Crystal; Space group; Case; Functional; Remark; Result
Zr2AuIn3; R-3m; -; PBEsol; -; "reflectance at 589 nm 48.62 %; extinction coefficient at 589 nm 2.649; refractive index at 193 nm 1.104; extinction coefficient at 193 nm 2.377"
orthorhombic Y2MnFe3Ge4; C222; -; PBEsol; -; "lattice constant a 5.524 Å; lattice constant b 10.32 Å; lattice constant c 5.497 Å; density 7.317 g/cm³; mean distance to the nearest neighbour 2.471 Å"
tetragonal Fe3Pt4Si; I4/mmm; -; r2SCAN; -; net magnetic moment 1.30 μB per atom
delta-WN; -; applied [0001]–[1-100] shear of +4.5%; PBEsol; -; "density of states within about 0.2 eV of the Fermi level 0.515 states/eV per atom; mean Fermi velocity 6.854 10⁵ m/s; energy relative to the unstrained cell 7.592 meV/atom; shear stress 5.182 GPa"
orthorhombic Mo2Ni3Au3; Pmmn; -; EAM (force field); "doubtful: it relaxed to a cell whose proportions differ from the given one's by over 8%; without LO-TO splitting"; highest zone-center phonon frequency 245 cm⁻¹
monoclinic Te2I; C2/m; -; r2SCAN+D3(BJ); -; calculated smallest direct gap 0.851 eV
MoP2; Cmc21; +1.6% biaxial strain in the (001) plane, other dimensions held; AM05; -; density of states within about 0.2 eV of the Fermi level 0.187 states/eV per atom
trigonal Pb2SnS2Te; P-3m1; -; PET-OMAD-S (machine-learned potential); -; formation energy -0.44 eV per atom
orthorhombic BaSr3O3; Imm2; -1% biaxial strain parallel to (001); PBEsol+D3(BJ); -; calculated smallest direct gap 0.347 eV
tetragonal TaCoNi2; P4/mmm; -; r2SCAN+rVV10; -; volume 11.8 Å³ per atom
monoclinic HfTiZr2Pt2Si6; Cm; -; SevenNet-l3i5 (machine-learned potential); -; "shear modulus (Hill average) 44.59 GPa; Young's modulus (Hill average) 121.1 GPa; Poisson's ratio (Hill average) 0.357; longitudinal speed of sound in a polycrystal 5.026 km/s; transverse speed of sound in a polycrystal 2.367 km/s; elastic Debye temperature 309.5 K"
MoO2; Pa-3; on the lattice of RuO2; WC; -; net magnetic moment 0.51 μB per atom
tetragonal MgScTa; I4mm; -; HSE06; -; volume 21.0 Å³ per atom
orthorhombic MoCu2B4; Immm; +2.25% [010] uniaxial strain; PET-OMat-S (machine-learned potential); -; volume 9.1 Å³ per atom
trigonal Mn2Rh3Sb; P-3m1; -1.5% biaxial strain parallel to (0001); PBEsol; -; net magnetic moment 1.54 μB per atom
Li2EuGeS4; I-42m; +0.75% biaxial strain in the (100) plane; PET-OMat-S (machine-learned potential); -; volume 21.0 Å³ per atom
V3Nb3Ge2Si; P-62m; no spin; PBEsol; -; volume 14.8 Å³ per atom
monoclinic C2H6Zn; P2_1/c; 4 GPa; HSE06+D3; -; calculated band gap 5.18 eV
orthorhombic Al4Se4TeS; Pmm2; -; PBEsol; -; mean electron effective mass 0.31 electron masses
RbKAuAs; P21/m; -; PET-OMat-S (machine-learned potential); without LO-TO splitting; highest zone-center phonon frequency 197 cm⁻¹
monoclinic Pb3GeO8; P2; -4.5% biaxial strain parallel to (001); M06-2X; -; calculated smallest direct gap 4.118 eV
karrooite (MgTi2O5); Cmcm; +5.4% shear strain between [010] and [100]; PBEsol; -; "energy relative to the unstrained cell 5.276 meV/atom; shear stress 2.772 GPa"
cubic Ru3Ge; Fm-3m; in the Fe3Ge lattice; LDA+SOC; -; "density of states within about 0.2 eV of the Fermi level 1.300 states/eV per atom; largest spin moment on one atom 0.000 μB"
orthorhombic CaRhFeAsP; Imm2; applied [010]–[001] shear of +1.5%; PBEsol; doubtful: it relaxed to a cell whose proportions differ from the given one's by over 8%; calculated band gap 0.00 eV